Calculated properties

formula  system  method  remark  electronic reaction energy ΔEr [eV]  thermodynamic driving force as ΔG of reaction at 200 °C, each gas at 1 bar [eV]  thermodynamic driving force as ΔG of reaction at 300 °C, each gas at 1 bar [eV]  thermodynamic driving force as ΔG of reaction at 400 °C, each gas at 1 bar [eV]
reaction Ru(cod)(CO)3(g) + 8 HCOOH(g) → Ru(s) + 19 CO(g) + 14 H2(g)  cod: 1,5-cyclooctadiene  optB88-vdW//rev-vdW-DF2  this method missed its lab check, putting depositions too far uphill  21.22  1.32  -2.04  -5.41
reaction Mo(CH2CHCH2)Cp(CO)2(g) + 4 HCHO(g) → Mo(s) + 4 C2H2(g) + 6 CO(g) + 5 H2(g)  -  RPBE//rev-vdW-DF2  this method missed its lab check, putting depositions too far uphill  11.26  3.06  1.63  0.19